Task: estimate the SCAN+rVV10 result for tetragonal ScPt2In (No. 123).
Answer: electronic DOS in a window of about ±0.2 eV centered on the Fermi energy 0.394 states/eV per atom and Fermi-surface average of v_F 6.323 10⁵ m/s

Task: estimate the rev-vdW-DF2 result for an orthorhombic Pt3Sb2(110) slab (No. 72) (11.1 Å thick layer).
Answer: electronic DOS in a window of about ±0.2 eV centered on the Fermi energy 0.453 states/eV per atom

Q: What does DFT (LDA) give for a tetragonal Zr4CoPt(101) slab (No. 124) (4.1 Å thick layer)?
A: The electronic DOS in a window of about ±0.2 eV centered on the Fermi energy is 1.310 states/eV per atom.

Q: What does DFT (r2SCAN) give for a (001) film of ZrIn2 (about 14 Å thick, with Zn for the outermost In)?
A: The electronic DOS in a window of about ±0.2 eV centered on the Fermi energy is 0.504 states/eV per atom.

Task: estimate the hybrid DFT (HSE06) result for tetragonal NbPd8 (No. 139).
Answer: electronic DOS in a window of about ±0.2 eV centered on the Fermi energy 0.410 states/eV per atom

Task: estimate the r²SCAN+SOC result for a cubic MgIrRhAl(110) slab (No. 216) (4.3 Å thick layer).
Answer: electronic DOS in a window of about ±0.2 eV centered on the Fermi energy 0.892 states/eV per atom

Q: What does optB88-vdW give for tetragonal Ti2TaMn (No. 123)?
A: The electronic DOS in a window of about ±0.2 eV centered on the Fermi energy is 0.936 states/eV per atom and the Fermi-surface average of v_F is 3.388 10⁵ m/s.

Task: estimate the r²SCAN+D3(BJ) result for monoclinic Au4Sn2Bi3 (No. 12).
Answer: electronic DOS in a window of about ±0.2 eV centered on the Fermi energy 0.463 states/eV per atom

Q: What does hybrid DFT (HSE06) give for a rhombohedral Ag2Cu3(10-11) slab (No. 166) (4.7 Å thick layer)?
A: The electronic DOS in a window of about ±0.2 eV centered on the Fermi energy is 0.213 states/eV per atom.

Q: What does DFT (r2SCAN) give for tetragonal Sc2ZrPd3 (No. 123)?
A: The electronic DOS in a window of about ±0.2 eV centered on the Fermi energy is 0.835 states/eV per atom.

Task: estimate the r²SCAN+rVV10 result for the (110) surface of Sc3PdNi2 (P4/mmm) (6.7 Å film).
Answer: electronic DOS in a window of about ±0.2 eV centered on the Fermi energy 0.686 states/eV per atom

Q: What does DFT (LDA) give for a monoclinic Mg2Ga2Al3(100) slab (No. 12) (9.4 Å thick layer)?
A: The electronic DOS in a window of about ±0.2 eV centered on the Fermi energy is 0.283 states/eV per atom.

Q: What does DFT (PBEsol) give for a tetragonal Fe2Ge(101) slab (No. 139) (11.3 Å thick layer)?
A: The electronic DOS in a window of about ±0.2 eV centered on the Fermi energy is 0.743 states/eV per atom, the spin polarisation near the Fermi level is -24.84 % and the largest atomic spin magnetic moment is 2.433 Bohr magnetons.

Task: estimate the DFT (PBEsol) result for a tetragonal AgAl3(110) slab (No. 129) (8.1 Å thick layer).
Answer: electronic DOS in a window of about ±0.2 eV centered on the Fermi energy 0.452 states/eV per atom

Q: What does DFT (PBEsol) give for a rhombohedral CaLa2Ir(11-20) slab (No. 166) (4.1 Å thick layer)?
A: The electronic DOS in a window of about ±0.2 eV centered on the Fermi energy is 1.203 states/eV per atom.

Q: What does DFT (r2SCAN) give for the (0001) surface of Ru2Rh (P-3m1) (12.8 Å film)?
A: The electronic DOS in a window of about ±0.2 eV centered on the Fermi energy is 1.197 states/eV per atom.

Task: estimate the r²SCAN+SOC result for the (11-20) surface of LaPdAuAg (R3m) (9.2 Å film).
Answer: electronic DOS in a window of about ±0.2 eV centered on the Fermi energy 0.486 states/eV per atom

Q: What does HSE03+SOC give for a tetragonal LaRuGe3(100) slab (No. 107) (8.8 Å thick layer)?
A: The electronic DOS in a window of about ±0.2 eV centered on the Fermi energy is 0.408 states/eV per atom.

Task: estimate the DFT (PBEsol) result for a hexagonal IrNi5(10-10) slab (No. 189) (15.0 Å thick layer).
Answer: electronic DOS in a window of about ±0.2 eV centered on the Fermi energy 1.633 states/eV per atom, spin polarisation near the Fermi level -48.14 % and largest atomic spin magnetic moment 0.767 Bohr magnetons

Q: What does DFT (PBEsol) give for a (110)-oriented slab of Hf4C3N (film thickness ~11 Å, {100}-oriented with respect to the parent cubic axes, Ge in place of the outermost C)?
A: The electronic DOS in a window of about ±0.2 eV centered on the Fermi energy is 0.324 states/eV per atom.

Task: estimate the PBEsol+SOC result for a tetragonal Ru3CoAl4(100) slab (No. 139) (6.2 Å thick layer).
Answer: electronic DOS in a window of about ±0.2 eV centered on the Fermi energy 0.908 states/eV per atom, largest atomic spin magnetic moment 1.041 Bohr magnetons and highest atom-resolved orbital moment m_L in absolute value 0.121 Bohr magnetons

Task: estimate the HISS result for a monoclinic Sc3Te2Se2(110) slab (No. 12) (11.1 Å thick layer).
Answer: electronic DOS in a window of about ±0.2 eV centered on the Fermi energy 0.212 states/eV per atom

Q: What does DFT (LDA) give for an orthorhombic MgScPt(001) slab (No. 62) (4.1 Å thick layer) (remark: doubtful)?
A: The electronic DOS in a window of about ±0.2 eV centered on the Fermi energy is 0.572 states/eV per atom.

Task: estimate the hybrid DFT (HSE06) result for the (010) surface of Sc3In2Se6 (C2/m) (5.8 Å film).
Answer: electronic DOS in a window of about ±0.2 eV centered on the Fermi energy 0.671 states/eV per atom

Task: estimate the DFT (r2SCAN) result for a tetragonal La4YCu5(110) slab (No. 123) (7.5 Å thick layer).
Answer: electronic DOS in a window of about ±0.2 eV centered on the Fermi energy 0.875 states/eV per atom

Task: estimate the r²SCAN+D3(BJ)-ATM result for the (10-10) surface of Hf3RhPd2Al3 (P-62m) (18.6 Å film).
Answer: electronic DOS in a window of about ±0.2 eV centered on the Fermi energy 0.582 states/eV per atom

Task: estimate the hybrid DFT (HSE06) result for a (100) film of In8Se (about 11 Å thick).
Answer: electronic DOS in a window of about ±0.2 eV centered on the Fermi energy 0.392 states/eV per atom

Q: What does DFT (PBEsol) give for a tetragonal RuRh2Ga3(110) slab (No. 123) (8.5 Å thick layer)?
A: The electronic DOS in a window of about ±0.2 eV centered on the Fermi energy is 0.599 states/eV per atom.

Q: What does rev-vdW-DF2 give for the (010) surface of Ta11Nb (Cmmm) (7.0 Å film)?
A: The electronic DOS in a window of about ±0.2 eV centered on the Fermi energy is 1.397 states/eV per atom.

Task: estimate the DFT (PBEsol) result for a monoclinic W2CoNi(010) slab (No. 12) (8.3 Å thick layer).
Answer: electronic DOS in a window of about ±0.2 eV centered on the Fermi energy 1.248 states/eV per atom

Task: estimate the r²SCAN+D3(BJ) result for monoclinic Nb2WS5Se (No. 8).
Answer: electronic DOS in a window of about ±0.2 eV centered on the Fermi energy 0.604 states/eV per atom

Q: What does DFT (r2SCAN) give for trigonal Mg2LaAs2 (No. 164)?
A: The electronic DOS in a window of about ±0.2 eV centered on the Fermi energy is 0.363 states/eV per atom.